alpha-molybdenum(IV) telluride, ultrathin sheet, 1 ML; rev-vdW-DF2; cleavage energy: 0.37 J/m^2
rhombohedral NbSSe (space group R3m), ultrathin sheet, 4L; PBE+D3(BJ); cleavage energy: 0.62 J/m^2
orthorhombic CeLaTe6 (space group Amm2), ultrathin sheet, 2L; PBE+D3(BJ) (remark: doubtful); cleavage energy: 0.56 J/m^2
beta-indium(II) selenide (space group P63/mmc), ultrathin sheet, 3L; PBE+D3(BJ); cleavage energy: 0.29 J/m^2